Compound; System; Functional; Remark; O 1s BE shift (initial state only) vs. mean O BE of the defect-free film [eV]; ΔE_B(O 1s, initial state) with respect to the same site in the defect-free cell [eV]
underdense amorphous InGaZnO4 of density 5.53 g/cm³; "O atom (bonded to 2 In and 1 Zn; 3.41 Å from the defect) at an O vacancy holding one H (charge -1; as H on metal; the missing O was bonded to 3 In and 1 Ga; nearest metals Ga at 1.9 Å, In at 2.6 Å, In at 2.7 Å, In at 3.1 Å and Ga at 3.2 Å)"; DFT (r2SCAN); "not checked against measurements; a learned potential made the glass; metals trap two of the electrons, and in HSE06 such forms are almost never as stable as charge +1; includes a lasting rearrangement of the glass; without the cell's charged background, about 0.2 eV higher per unit of positive charge; with the core hole its sign may differ"; -0.31; 0.05